Calculations on a nitrogen substitutional on oxygen in monoclinic hafnia (O site with Hf coordination number 3 and average bond distance 2.08 Å, supercell moment 1 μB for charge +2, 0 μB for charge +1, metastable atomic arrangement for charge +1) with DD-r²SCAN (remark: it has rearranged away from the named sites; one charge is never the lowest (negative U)) yield a transition level above valence band (+2/+1) of 2.58 eV and a transition level below conduction band (+2/+1) of 4.00 eV.
With r2SCAN, we obtain for an extra Sb atom in amorphous Al2O3 (mean over cells' lowest sites) (remark: not checked against measurements; a learned potential made the glass; charge or spin leaves the guest in some cells; an electronic state is unsure; inside a band) a transition level above valence band (+4/+3) of -0.37 eV.
With HSE06, we obtain for Bi on Ge's site next to a vacancy of Ge in diamond-cubic Ge (Fd-3m) (net spin 2 μB at charge -1 and 1 μB at charge -2) (remark: the spin is unsure; depends on the cell's size) a transition level above valence band (-1/-2) of 0.38 eV and a transition level below conduction band (-1/-2) of 0.42 eV.
Calculations on H on F's site in rutile MgF2 (P42/mnm) with r²SCAN with HSE06 band edges (remark: the host's gap may be too narrow) yield a transition level above valence band (+2/0) of 3.98 eV and a transition level below conduction band (+2/0) of 5.49 eV.
With HSE06, we obtain for an oxygen-site vacancy paired with an oxygen-site vacancy in cubic scandia (Ia-3) (ground-state configuration in each charge state) (remark: not checked against measurements) a transition level above valence band (+1/0) of 4.41 eV, a pressure coefficient of the transition level's height above the valence band (+1/0) of -4 meV/GPa and a pressure coefficient of the transition level's depth below the conduction band (+1/0) of 12 meV/GPa.
Calculations on Ti substitutional at the W site of freestanding single-layer 2H-WS2 with HSE06 (remark: such values missed their lab check) yield a transition level above valence band (0/-1) of 0.87 eV, a transition level below conduction band (0/-1) of 1.50 eV, a transition level relative to the vacuum level (0/-1) of -5.25 eV, a transition level above valence band (-1/-2) of 1.92 eV, a transition level below conduction band (-1/-2) of 0.44 eV and a transition level relative to the vacuum level (-1/-2) of -4.19 eV.
Calculations on single C adatom on a freestanding 1T-PtSe2 monolayer with r²SCAN+rVV10 (remark: the same atoms are lower as another defect; an unsure charge correction; such values missed their lab check) yield a transition level above valence band (+2/+1) of -0.54 eV, a transition level below conduction band (+2/+1) of 2.11 eV and a transition level relative to the vacuum level (+2/+1) of -6.49 eV.
Calculations on a gallium substitutional on silicon paired with a hydrogen interstitial in alpha-quartz silicon dioxide (P3221) (net spin moment: 1 μB for charge +1, 0 μB for charge 0) with r2SCAN (remark: one charge would lose its carrier to a band; depends on the cell's size; this method missed its lab check) yield a transition level above valence band (+1/0) of -0.16 eV and a transition level below conduction band (+1/0) of 6.77 eV.
Calculations on a rhenium substitutional on silicon in sinoite (disilicon dinitride oxide) with HSE06 (remark: spin-orbit coupling matters here, and is left out; less sure for a partly filled d or f shell; the host's gap may be too narrow) yield a transition level above valence band (-1/-2) of 4.74 eV, a transition level below conduction band (-1/-2) of 1.86 eV, a transition level above valence band (-2/-3) of 5.57 eV and a transition level below conduction band (-2/-3) of 1.02 eV.
Calculations on a molybdenum interstitial in rhombohedral aluminium fluoride with HSE06 (remark: a lower state may be missing; less sure for a partly filled d or f shell; a charge may not be stable; the host's gap may be too narrow; this method missed its lab check) yield a transition level above valence band (-2/-3) of 10.43 eV and a transition level below conduction band (-2/-3) of 0.11 eV.
Calculations on Si on Zn's site in ZnTe (F-43m) with G₀W₀@r²SCAN + r²SCAN+rVV10 relaxation energies (remark: a charge may not be stable; spin-orbit coupling matters here, and is left out; not converged with the cell's size; not checked against measurements) yield a transition level above valence band (0/-2) of 2.46 eV.
Calculations on Co_i in a-SiCN:H ([H] = 39 at.%) (average of the lowest-energy sites of the cells) with r²SCAN+rVV10 on r²SCAN geometries (remark: not checked against measurements; the glass is a bond-switching model; charge or spin leaves the guest in some cells; inside a band) yield a transition level above valence band (+3/+2) of -1.20 eV.
Calculations on a tin substitutional on aluminum in ordered Sc0.125Al0.875N (Cm) (ordered alloy, Wyckoff position 2a, coordinated by 4 N at an average distance of 1.91 Å) with HSE06 (remark: a charge may not be stable; the host's gap may be too narrow; this method missed its lab check) yield a transition level above valence band (-1/-2) of 5.20 eV and a transition level below conduction band (-1/-2) of 0.18 eV.
Calculations on interstitial Cr in zinc-blende GaP (F-43m) with HSE06 (remark: a lower state may be missing; less sure for a partly filled d or f shell; a charge may not be stable; this method missed its lab check) yield a transition level above valence band (+2/+1) of 0.01 eV and a transition level below conduction band (+2/+1) of 2.25 eV.
Calculations on As on O's site in Dy2O3 (Ia-3) with DD-RSH-CAM (remark: the host's gap may be too wide; this method missed its lab check; 4f levels left out) yield a transition level above valence band (+3/+1) of 3.00 eV, a transition level below conduction band (+3/+1) of 3.73 eV, a transition level above valence band (+1/-1) of 4.38 eV and a transition level below conduction band (+1/-1) of 2.36 eV.
Calculations on a molybdenum substitutional on tungsten in tungsten(VI) oxide (P21/c) with DD-RSH-CAM (remark: less sure for a partly filled d or f shell; the carriers may be the host's own; a charge may not be stable) yield a transition level above valence band (+2/0) of 1.33 eV and a transition level below conduction band (+2/0) of 2.56 eV.